Simulation summary

| formula | space group | system | functional | remark | result |
|---|---|---|---|---|---|
| Zn2PtHf | Fm-3m | - | SOGGA | - | average DOS within approximately ±0.2 eV of the Fermi level 0.367 states/eV per atom; average vF 4.122 10⁵ m/s |
| BaGaGeF | P4/nmm | - | hybrid DFT (HSE06) | - | average DOS within approximately ±0.2 eV of the Fermi level 0.088 states/eV per atom |
| PbHgAg2Te4 | I-42m | - | r2SCAN+SOC | - | average DOS within approximately ±0.2 eV of the Fermi level 0.207 states/eV per atom |
| ScYSi | I4/mmm | - | TM | - | average DOS within approximately ±0.2 eV of the Fermi level 1.203 states/eV per atom |
| Nb3TiC4 | Pm-3m | - | r2SCAN+SOC | - | average DOS within approximately ±0.2 eV of the Fermi level 0.319 states/eV per atom |
| Al2AgPd | P4/mmm | - | hybrid DFT (HSE06) | - | average DOS within approximately ±0.2 eV of the Fermi level 0.169 states/eV per atom; average vF 13.11 10⁵ m/s |
| MoZrS4 | Pm | - | optB88-vdW | - | average DOS within approximately ±0.2 eV of the Fermi level 0.661 states/eV per atom |
| ordered Zn0.5Cd0.5O | P4/mmm | - | DFT (LDA) | - | average DOS within approximately ±0.2 eV of the Fermi level 0.122 states/eV per atom |
| LaO2 | I4/mmm | - | r2SCAN+D4 | - | average DOS within approximately ±0.2 eV of the Fermi level 0.391 states/eV per atom; average vF 5.480 10⁵ m/s |
| BiAl4Sb3 | I4mm | - | rVV10 | - | average DOS within approximately ±0.2 eV of the Fermi level 0.201 states/eV per atom |
| Ga2NiRh3 | P2/m | on the lattice of Rh3PtGa2 | optPBE-vdW | - | average DOS within approximately ±0.2 eV of the Fermi level 1.009 states/eV per atom; degree of spin polarisation around EF -6.98 %; highest spin magnetic moment among all atomic sites 0.204 μB |
| CaZnSn | P63mc | at 1.5 GPa | hybrid DFT (HSE06) | - | average DOS within approximately ±0.2 eV of the Fermi level 0.075 states/eV per atom |
| Ti4AsInN2 | P-6m2 | on the lattice of Ti4AuInN2 | DFT-PBEsol | - | average DOS within approximately ±0.2 eV of the Fermi level 0.629 states/eV per atom |
| InPO2 | R-3m | - | optB86b-vdW | - | average DOS within approximately ±0.2 eV of the Fermi level 0.185 states/eV per atom; average vF 8.808 10⁵ m/s |
| Lu3As2Bi | P-3m1 | - | rMS-RPBEl | - | average DOS within approximately ±0.2 eV of the Fermi level 0.239 states/eV per atom |
| CGeSi4 | P3m1 | - | DFT-PBEsol | - | average DOS within approximately ±0.2 eV of the Fermi level 0.152 states/eV per atom; Hill-averaged shear modulus GH 52.45 GPa; aggregate Young's modulus Y (VRH) 133.4 GPa; c11 146.7 GPa; c12 57.87 GPa; c13 60.63 GPa |
| LaPdGe2Si | I4mm | +1% biaxial strain in the (100) plane | MS2 | - | average DOS within approximately ±0.2 eV of the Fermi level 0.256 states/eV per atom |
| CuCaSr2 | P4mm | - | DFT (r2SCAN) | doubtful | average DOS within approximately ±0.2 eV of the Fermi level 0.928 states/eV per atom; average vF 3.303 10⁵ m/s |
| Sn2PbSi | P-6m2 | -2% uniaxial strain along [0001] | DFT (r2SCAN) | doubtful | average DOS within approximately ±0.2 eV of the Fermi level 0.158 states/eV per atom |
| SrAuZn2Sn | I4mm | - | vdW-DF3-opt1 | - | average DOS within approximately ±0.2 eV of the Fermi level 0.368 states/eV per atom |
| L11 CuPt | - | - | PBEsol+SOC | - | average DOS within approximately ±0.2 eV of the Fermi level 0.442 states/eV per atom |
| Al4RuY5 | P4/mmm | on the lattice of Sc5RuAl4 | rev-vdW-DF2 | - | average DOS within approximately ±0.2 eV of the Fermi level 0.285 states/eV per atom |
| CdSc2 | P63/mmc | - | r2SCAN+rVV10 | - | average DOS within approximately ±0.2 eV of the Fermi level 0.534 states/eV per atom |
| TaBTe | R-3m | - | rVV10 | - | average DOS within approximately ±0.2 eV of the Fermi level 0.170 states/eV per atom; Hill-averaged shear modulus GH 49.49 GPa; aggregate Young's modulus Y (VRH) 121.3 GPa; c11 236.6 GPa; c12 64.77 GPa; c13 20.62 GPa |
| Cu2LaP2 | P-3m1 | - | TPSS | - | average DOS within approximately ±0.2 eV of the Fermi level 0.575 states/eV per atom |
| ZrIn2Al | I4/mmm | - | hybrid DFT (HSE06) | - | average DOS within approximately ±0.2 eV of the Fermi level 0.270 states/eV per atom; average vF 8.004 10⁵ m/s; Hill-averaged shear modulus GH 67.18 GPa; aggregate Young's modulus Y (VRH) 162.5 GPa; c11 165.5 GPa; c12 82.25 GPa |
| W3Mo5 | C2 | on the lattice of Ta3Mo5 | DFT-PBEsol | - | average DOS within approximately ±0.2 eV of the Fermi level 0.570 states/eV per atom |
| ordered GeS0.5Se1.5 | Pm | - | rev-vdW-DF2 | - | average DOS within approximately ±0.2 eV of the Fermi level 0.231 states/eV per atom |
| TaHf2C2N | I4mm | - | DFT (LDA) | - | average DOS within approximately ±0.2 eV of the Fermi level 0.262 states/eV per atom |
| Ta5Sc | Cmmm | on the lattice of ScMo5 | hybrid DFT (HSE06) | - | average DOS within approximately ±0.2 eV of the Fermi level 1.061 states/eV per atom |
| NiIrBaAs2 | I-4m2 | - | AM05 | - | average DOS within approximately ±0.2 eV of the Fermi level 0.900 states/eV per atom |
| MoVS4 | Amm2 | on the lattice of WMoS4 | r2SCAN+rVV10 | - | average DOS within approximately ±0.2 eV of the Fermi level 0.463 states/eV per atom |